First-principles data

ScRe intermetallic [Pm-3m] by DFT (PBE) → net magnetization 0.00 Bohr magnetons per atom
Sc₂OsTl intermetallic [Fm-3m] by r2SCAN+rVV10 → net magnetization 0.00 Bohr magnetons per atom
Ir₂BeAl intermetallic [Fm-3m] by r2SCAN meta-GGA → net magnetization 0.00 Bohr magnetons per atom
lead magnesium iodide PbMg₂I₆ [P-31m] by r2SCAN+rVV10 → net magnetization 0.00 Bohr magnetons per atom
Pb2I3Br [P3m1] by r2SCAN+rVV10 → net magnetization 0.00 Bohr magnetons per atom
zirconium nickel arsenide ZrNi₄As₂ [P4₂/mnm] by r2SCAN meta-GGA (remark: the magnetic order is undecided) → net magnetization 0.08 Bohr magnetons per atom
SiTe [R3m] by r2SCAN+D4 → net magnetization 0.00 Bohr magnetons per atom
antiperovskite La3AlN [Pm-3m] by r2SCAN meta-GGA → net magnetization 0.00 Bohr magnetons per atom